At the r2SCAN+SOC level, a neutral interstitial hydrogen atom in La4SnAsS2 (space group No. 10) (32-atom cell, from the pure elements) shows a ΔEf of -0.22 eV.

At the PET-OMat-S+D3(BJ) (machine-learned potential) level, a neutral bismuth monovacancy (site 1 of 2) in LiRuBi2O6 (space group No. 146) (30-atom cell, from the pure elements) (remark: not the ground state) shows a ΔEf of 4.31 eV.

According to HSE, a neutral strontium-on-lanthanum antisite defect in SrLaPt2P2 (space group No. 164) (24-atom cell, from the pure elements) (remark: doubtful: it includes the strain energy of another functional's geometry) has a ΔEf of 1.43 eV.

At the HSE level, a neutral Sb interstitial in Ga6PAs2Sb3 (space group Cm) (36-atom cell, from the pure elements) (remark: doubtful: it includes the strain energy of another functional's geometry) shows a ΔEf of 3.90 eV.